DFT results

When Pb2AuI7 (P-1) is calculated with DFT-HSE06, the average volume per atom is 42.4 A^3/atom.

We ran DFT-r2SCAN on the Mg₂Au₉ (001) surface (C2/m) (12.4 Å film) and found that its N(E) within ~0.2 eV of E_F is 0.290 states/eV per atom.

We ran r2SCAN-L on W substituting for Au in B11 TiAu (P4/nmm) (1 in 16) (remark: doubtful: it includes the strain energy of another functional's geometry) and found that its ΔE_sub is 2.35 eV.

When La_Ba (5-fold site) in Ba₂OFAt (C2/m) (1 in 12) is calculated with optB86b-vdW, the calculated largest E_g near the Fermi energy is 2.588 eV and the calculated E_LUMO − E_HOMO is 0.000 eV.

When neutral Nᵢ in Mg₁₄MnGa (P6̄m2) (48-atom cell, from the pure elements) is calculated with DFT-r2SCAN, the ΔE_f is -1.61 eV.

When Nb₁₂Ga₆BC₅ (P3̄1m) is calculated with BEEF-vdW, the N(E) within ~0.4 eV of E_F is 0.412 states/eV per atom.

When the (101) surface of Li4SSe (P4/mmm) (16.7 Å film) is calculated with WC (remark: doubtful: it includes the strain energy of another functional's geometry), the γ_surf is 0.35 J/m2.

When Re_Mn in TiNbMnRu (P4mm) (1 in 8) is calculated with BEEF-vdW, the N(E) within ~0.4 eV of E_F is 0.413 states/eV per atom.